* N2 adsorbed on hydroxylated monoclinic HfO2(-111), with 2.3 terminal OH and 2.3 bridging OH per nm², coverage 0.76 per nm², intact: RPBE-D3//r²SCAN+rVV10 (remark: not checked against measurements) electronic adsorption energy ΔE_ads, exothermic negative -0.23 eV
* BuSH adsorbed on α-cristobalite SiO2(101) with 4.9 single silanols per nm², coverage 0.61 per nm², intact: RPBE-D3//r²SCAN+rVV10 (remark: the same calculation in r2SCAN+rVV10 missed its lab check) electronic adsorption energy ΔE_ads, exothermic negative -0.64 eV
* HBr adsorbed on an amorphous Al2O3 surface carrying 7.2 F per nm², molecularly adsorbed at 0.90 per nm²: RPBE-D3//r²SCAN+rVV10 (remark: not checked against measurements; one small patch, and a learned potential made the glass; the surface is metastable, as it has a lower form; a bond of the surface opens) electronic adsorption energy ΔE_ads, exothermic negative -0.59 eV
* HfI4 adsorbed on β-Si3N4(0001) with 6.0 F and 6.0 NH per nm², coverage 0.67 per nm², intact: ωB97M-V//r²SCAN+rVV10 (remark: not checked against measurements) electronic adsorption energy ΔE_ads, exothermic negative -0.68 eV
* Hf(OEt)4 adsorbed on Mo(110), with half a layer of O in threefold hollows (2×1), molecularly adsorbed at 0.55 per nm²: r²SCAN+rVV10 (remark: not checked against measurements; counts from the monomer, though the vapour can be largely dimers) electronic adsorption energy ΔE_ads, exothermic negative -3.18 eV
* EtI adsorbed on Si(100)-(2×1), with one H on each dimer atom, molecularly adsorbed at 0.85 per nm²: r²SCAN+rVV10 (remark: not checked against measurements) electronic adsorption energy ΔE_ads, exothermic negative -0.30 eV
* RuCp2 adsorbed on bare rutile SnO2(110), molecularly adsorbed at 0.78 per nm²: HSE06-D3//r²SCAN+rVV10 (remark: not checked against measurements; depends on the slab's thickness) electronic adsorption energy ΔE_ads, exothermic negative -1.29 eV
* HI on I-precovered Rh(111) (6.0 I/nm²), simulation cell of 1.01 nm² in the surface plane: rev-vdW-DF2 (remark: this method missed its lab check on clean surfaces) adsorbate binding energy (negative = attractive) -0.57 eV
* WOCl4-adsorbed hydroxylated anatase TiO2 (001) surface, 4.7 terminal OH groups/nm², molecularly adsorbed at 0.78 per nm²: r²SCAN+rVV10 (remark: not checked against measurements; the real surface's reconstruction is left out) electronic adsorption energy ΔE_ads, exothermic negative -1.21 eV
* adsorbed RuO2 on Ru(0001) with preadsorbed CO at 3.9 per nm², simulation cell of 1.02 nm² in the surface plane: optB88-vdW//rev-vdW-DF2 (remark: the same calculation in rev-vdW-DF2 missed its lab check on clean surfaces) adsorbate binding energy (negative = attractive) -4.76 eV, change in adsorption energy relative to the clean surface (positive = weaker binding) 0.20 eV
* W(CO)6 adsorbed on bare TiN(111), ending in Ti, coverage 1.08 per nm², intact: r²SCAN+rVV10 (remark: this method missed its lab check; the slab's magnetism is unchecked; the slab's magnetism is probably much exaggerated) electronic adsorption energy ΔE_ads, exothermic negative -10.03 eV
* adsorbed CH3CHCHN(CH3)CH3 on Al-terminated θ-CuAl2(001): r²SCAN+rVV10//rev-vdW-DF2 (remark: the same calculation in rev-vdW-DF2 missed its lab check) adsorbate binding energy (negative = attractive) -1.86 eV, formation energy relative to CH4(g), NH3(g) and H2(g) 3.79 eV
* Al(CH2CHCH2)Cl2 adsorbate on the Al/Ni-terminated NiAl(110) facet: RPBE//rev-vdW-DF2 (remark: the same calculation in rev-vdW-DF2 missed its lab check) adsorbate binding energy (negative = attractive) -0.62 eV, formation energy (reference phases: Al(s), CH4(g), HCl(g), H2(g)) 1.02 eV
* AlMe3 adsorbed on Si0.5Ge0.5(100), with OH on each dimer's Si and H on its Ge, on alternate sides of the row, coverage 0.82 per nm², intact: HSE06-D3//r²SCAN+rVV10 (remark: not checked against measurements; one random arrangement of the alloy; counts from the monomer, though the vapour can be largely dimers; at best metastable, as a reacted form is lower in r2SCAN+rVV10) electronic adsorption energy ΔE_ads, exothermic negative -1.44 eV
* Hf(OEt)4 adsorbed on bare W(110), molecularly adsorbed at 0.67 per nm²: rev-vdW-DF2 (remark: the same calculation in r2SCAN+rVV10 missed its lab check; counts from the monomer, though the vapour can be largely dimers) electronic adsorption energy ΔE_ads, exothermic negative -3.49 eV
* HBr on the hydroxylated (111) surface of cubic bixbyite Y2O3, 3.1 bridging OH nm⁻², molecularly adsorbed at 0.52 per nm²: r²SCAN+rVV10 (remark: not checked against measurements; at best metastable, as a reacted form is lower in r2SCAN+rVV10) electronic adsorption energy ΔE_ads, exothermic negative -0.42 eV
* TiCl4 adsorbed on a bare GaN(10-10) slab, molecularly adsorbed at 1.01 per nm²: RPBE-D3//r²SCAN+rVV10 (remark: not checked against measurements; partly dissociated, with a bond stretched by over 18%) electronic adsorption energy ΔE_ads, exothermic negative -3.11 eV
* WCl6 on clean monoclinic ZrO2(-111), molecularly adsorbed at 0.75 per nm²: ωB97M-V//r²SCAN+rVV10 (remark: not checked against measurements; at best metastable, as a reacted form is lower in r2SCAN+rVV10; a bond of the surface opens) electronic adsorption energy ΔE_ads, exothermic negative -2.18 eV